* FeMgSn2 (Cmcm): r2SCAN volume scaling exponent of the magnetic moment 1.51, bulk modulus 62.0 GPa
* Cr2IrMnO8 (Cmmm): r²SCAN+U volume scaling exponent of the magnetic moment 1.08, bulk modulus 234 GPa
* Ni2O6Sr3 (I4/mmm): r²SCAN+U volume scaling exponent of the magnetic moment 1.52, bulk modulus 114 GPa
* C2SbSc4 (Cmcm): r2SCAN volume scaling exponent of the magnetic moment 0.35, bulk modulus 111 GPa
* CeGePd2 (Pnma): r2SCAN volume scaling exponent of the magnetic moment 0.88, bulk modulus 105 GPa
* ZnNi5Se8 (F-43m): r2SCAN volume scaling exponent of the magnetic moment 2.62, bulk modulus 82.5 GPa
* Al2CuFe (Fm-3m): r2SCAN volume scaling exponent of the magnetic moment 1.36, bulk modulus 138 GPa
* FeCoRh2 (P4/mmm): r2SCAN volume scaling exponent of the magnetic moment 0.23, bulk modulus 215 GPa
* Hf2MnCo3 (R-3m): r2SCAN volume scaling exponent of the magnetic moment 1.62, bulk modulus 161 GPa
* ScMg2 (P6/mmm): r2SCAN volume scaling exponent of the magnetic moment 0.79, bulk modulus 46.6 GPa
* MnRuPdAl (F-43m): r2SCAN volume scaling exponent of the magnetic moment 0.45, bulk modulus 185 GPa
* Ni6PtSb (Fm-3m): r2SCAN volume scaling exponent of the magnetic moment 1.68, bulk modulus 195 GPa
* CoGaRhTa (F-43m): r2SCAN volume scaling exponent of the magnetic moment 0.24, bulk modulus 220 GPa
* MgTi2Co3 (P4/mmm): r2SCAN volume scaling exponent of the magnetic moment 2.48, bulk modulus 112 GPa
* Nb2Ru3Sc (P4/mmm): r2SCAN volume scaling exponent of the magnetic moment 10.9, bulk modulus 207 GPa
* Sr4ZnGa2 (I4/mmm): r2SCAN volume scaling exponent of the magnetic moment 3.29, bulk modulus 26.0 GPa
* LaNiY2 (Pnma): r2SCAN volume scaling exponent of the magnetic moment 0.60, bulk modulus 45.6 GPa
* InMgY6 (P4/mmm): r2SCAN volume scaling exponent of the magnetic moment 1.10, bulk modulus 43.5 GPa
* Al3Fe2Ni (Pmmm): r2SCAN volume scaling exponent of the magnetic moment 1.51, bulk modulus 130 GPa
* Ga2GeLa2 (Cmcm): r2SCAN volume scaling exponent of the magnetic moment -0.34, bulk modulus 69.0 GPa
* MoPt5 (Cmmm): r2SCAN volume scaling exponent of the magnetic moment 6.21, bulk modulus 271 GPa
* Co4LaP4Y (P4/mmm): r2SCAN volume scaling exponent of the magnetic moment 0.55, bulk modulus 129 GPa
* CoRhScSn (F-43m): r2SCAN volume scaling exponent of the magnetic moment 0.96, bulk modulus 147 GPa
* La4Si3Zn (Pmm2): r2SCAN volume scaling exponent of the magnetic moment 0.41, bulk modulus 61.5 GPa
* AlSc6Te2 (P-62m): r2SCAN volume scaling exponent of the magnetic moment -2.42, bulk modulus 70.5 GPa
* LiNd2Si2 (P4/mbm): r2SCAN (remark: 4f moments left out) volume scaling exponent of the magnetic moment 0.19, bulk modulus 62.9 GPa
* Cu4O(PO4)2 (P-1): r2SCAN volume scaling exponent of the magnetic moment 0.04, bulk modulus 70.4 GPa
* CoCuSn4Sr2 (Amm2): r2SCAN volume scaling exponent of the magnetic moment 0.94, bulk modulus 54.0 GPa
* Co2YZr (P4/mmm): r2SCAN volume scaling exponent of the magnetic moment 1.25, bulk modulus 100 GPa
* NbNi2Pt6 (C2/m): r2SCAN volume scaling exponent of the magnetic moment 4.06, bulk modulus 243 GPa
* La5Rh (C2/m): r2SCAN volume scaling exponent of the magnetic moment 2.78, bulk modulus 25.0 GPa
* MnRhRuSn (F-43m): r2SCAN volume scaling exponent of the magnetic moment 0.46, bulk modulus 193 GPa